{"compound": "tetragonal InLiO2", "method": "r2SCAN+rVV10", "net magnetic moment [μB/atom]": 0.00}
{"compound": "Nb2Ti2MgPb5O15", "space_group": "Cm, monoclinic", "method": "r²SCAN", "net magnetic moment [μB/atom]": 0.00}
{"compound": "Pd2Ca3O7", "space_group": "Cmc21, orthorhombic", "method": "r²SCAN", "net magnetic moment [μB/atom]": 0.00}
{"compound": "stannite-type SnZnCu2S4", "method": "r²SCAN", "net magnetic moment [μB/atom]": 0.00}
{"compound": "HgDy4Se2", "space_group": "Cmcm, orthorhombic", "method": "r2SCAN+rVV10", "remark": "4f moments left out", "net magnetic moment [μB/atom]": 0.00}
{"compound": "Ga2ZnSiAs4", "space_group": "I-42m, tetragonal", "method": "HSE06", "net magnetic moment [μB/atom]": 0.00}
{"compound": "chalcopyrite-type ZnGeP2", "method": "HSEsol", "net magnetic moment [μB/atom]": 0.00}
{"compound": "double perovskite WNiCa2O6", "method": "r2SCAN+U", "net magnetic moment [μB/atom]": 0.00}
{"compound": "Ta3FeS6", "space_group": "P6322, hexagonal", "method": "r²SCAN", "net magnetic moment [μB/atom]": 0.00}
{"compound": "In2CoSc3", "space_group": "P4/mmm, tetragonal", "method": "r²SCAN", "net magnetic moment [μB/atom]": 0.08}
{"compound": "PrNaO2", "space_group": "I41/amd, tetragonal", "method": "r²SCAN", "remark": "4f moments left out", "net magnetic moment [μB/atom]": 0.00}
{"compound": "LuI3", "space_group": "P63/mmc, hexagonal", "method": "r2SCAN+rVV10", "net magnetic moment [μB/atom]": 0.00}